Simulation summary

At the DFT (r2SCAN) level, wurtzite GeSi in P63mc shows a formation energy of 0.03 eV per atom.